First-principles data

formula	symmetry	case	functional	remark	result
ordered Hf0.5Zr0.5Zn	P4/mmm	neutral missing Hf atom (V_Hf), 32 atoms per supercell	DFT (r2SCAN)	-	mean outward displacement of first-shell atoms from the defect site -0.160 Å; largest displacement of a host atom 0.160 Å
Sc3ZnN (110)	Cmcm	12.5 Å thick layer	MACE-MPA-0 (machine-learned potential)	-	surface energy σ 1.44 J/m2
TaNb4Cu4Si4	I4/m	Fe substituting for Cu, 1 in 8	hybrid DFT (HSE06)	-	density of states N(E) averaged over approximately EF ± 0.4 eV 0.259 states/eV per atom; spin polarisation of the electronic states near the Fermi level -6.35 %; total magnetic moment per cell 3.069 Bohr magnetons; largest on-site spin moment 2.883 Bohr magnetons
YLuCl2Br4	C2	-	DFT (LDA)	doubtful: it includes the strain energy of another functional's geometry	formation energy per atom -2.27 eV per atom
AuZn2Ga (110)	P4/mmm	12.3 Å thick layer	hybrid DFT (HSE06)	-	work function 4.29 eV
In2SnTeO8 (010)	Cmmm	10.5 Å thick layer	DFT-PBEsol	-	electron affinity 6.38 eV
YIr5	P6/mmm	-	DFT (LDA)	-	density of states N(E) averaged over approximately EF ± 0.4 eV 1.246 states/eV per atom
Be2Hf (11-20)	P6/mmm	3.8 Å thick layer	MACE-MPA-0 (machine-learned potential)	-	surface energy σ 2.21 J/m2
Ir4SeO7	P1	large pair separation	r2SCAN+D3(BJ)	-	density of states N(E) averaged over approximately EF ± 0.4 eV 0.505 states/eV per atom
Ag2CuIn4 (110)	C2/m	8.1 Å thick layer	BEEF-vdW	doubtful: it includes the strain energy of another functional's geometry	surface energy σ 0.62 J/m2
NbNi8	I4/mmm	-	hybrid DFT (HSE06)	-	density of states N(E) averaged over approximately EF ± 0.2 eV 0.328 states/eV per atom; spin polarisation of the electronic states near the Fermi level -18.72 %; largest on-site spin moment 0.605 Bohr magnetons
MgZn2S3	P31m	Se substituting for S (next to 4 Zn), 1 in 18	DFT (r2SCAN)	-	lattice parameter a 6.728 Å; cell length c 6.347 Å; average bond length at the dopant site (4 nearest neighbors) 2.450 Å; relative variation of the volume per atom 0.884 %
Rb3IrO4	I4/mmm	-	DFT (r2SCAN)	-	formation energy per atom -1.37 eV per atom
AuAg4In (100)	Cmmm	4.1 Å thick layer	DFT (LDA)	doubtful: the k-mesh, or the interpolation on it, may be too coarse	work function 4.68 eV
HfNbSn2S8	Pm	sheet, 1 layer	r2SCAN+D3(BJ)	-	mean nearest-neighbour (NN) spacing 2.518 Å; z_max − z_min of the atomic positions 3.057 Å; lattice parameter a 3.578 Å; unit-cell parameter b 12.64 Å
Ti6PdSn	Pm-3	neutral missing Sn atom (V_Sn), 32-atom supercell, referenced to the pure elements	PET-OMat-S (machine-learned potential)	-	formation energy 3.62 eV